CsVS2 in C2/c, at the lattice parameters of CsVSe2 | PBEsol+SOC | density of states within about 0.2 eV of the Fermi energy 0.669 states/eV per atom | highest spin moment of any atom 0.696 μB | maximum on-site orbital magnetic moment (absolute value) 0.005 μB